Computed values

| formula | symmetry | case | method | remark | result |
|---|---|---|---|---|---|
| Ta3Nb3Ga2N2 | Cm | - | r2SCAN+SOC | doubtful: it includes the strain energy of another functional's geometry | alloy formation enthalpy from the Cmcm parent compounds Ta3GaN and Nb3GaN -4.595 meV per atom |
| Zr3RuRh2 | P4/mmm | neutral Rh-on-Ru antisite, 24-atom cell | HSE06 hybrid DFT | - | N(E) within ~0.4 eV of E_F 0.664 states/eV per atom |
| rock-salt InTe | - | Zn-for-In substitution (Zn_{In}), 1 in 16 | MGGAC | - | N(E) within ~0.4 eV of E_F 0.403 states/eV per atom |
| CaTiN2 | Pmmn | - | HSE06 hybrid DFT | - | calculated bandgap energy 1.91 eV |